DFT results

compound; symmetry; system; functional; lowest optical phonon frequency at Γ (imaginary shown as negative) [cm-1]
HgZnSSe; R3m; +3% biaxial strain in the (0001) plane, other dimensions held; Stillinger-Weber (force field); 74.59
antifluorite Mg2Si; -; ε_[111] = +2.4%, uniaxial; r2SCAN; 256.6
orthorhombic Ag1 Co1 Mo2; Pmm2, No. 25; -; SevenNet-l3i5 (machine-learned potential); 14.61
rhombohedral Mg1 O6 Sn2 Zn1; R3, No. 146; -; MACE-MPA-0 (machine-learned potential); 117.8
MgGa2GeN4; Pmm2; -; PBEsol; 137.9
Cd3MgS2Se2; R-3m; -; MACE-MPA-0 (machine-learned potential); 49.76
V2Mn4GeSi; P4/mmm; -; r2SCAN; 182.6
rhombohedral Ag1 Cu4 Pt2; R3m, No. 160; -; SevenNet-0 (machine-learned potential); 31.43
LuNi2; Fd-3m; on the lattice of ScNi2; r2SCAN; 133.6
PbZn4S3Se2; C2/m; -; PET-OMAD-S (machine-learned potential); -44.81
tetragonal Hf6 Rh1 Ru1; I4/mmm, No. 139; -; PBEsol; 86.89
tetragonal Pd3 Pt1 Si4 Zr2; P-4m2, No. 115; -; PET-OMat-S (machine-learned potential); 57.24